When Co2Ni2PdSi10 (Imm2) is calculated with vdW-DF-cx (remark: doubtful: it includes the strain energy of another functional's geometry), the energy of mixing from Co2Ni3Si10 and Co2Pd3Si10 in the Immm structure is 8.299 meV/atom.